1. one N atom replacing one O atom in a-InGaZnO$_4$, at an O site originally bonded to Ga at 1.82 Å, Zn at 2.01 Å, In at 2.11 Å: HSE06 (relaxed in HSE06) (remark: a learned potential made the glass; not checked against measurements, and a related check on crystals missed; one site in one model) reaction energy of filling the O vacancy (negative if favourable) (from ½N2, charge 0 when empty and -1 when filled, Fermi level at the conduction band minimum) -0.06 eV, reaction energy of filling the O vacancy (negative if favourable) (from ½N2, charge +2 when empty and -1 when filled, Fermi level at the conduction band minimum) -0.59 eV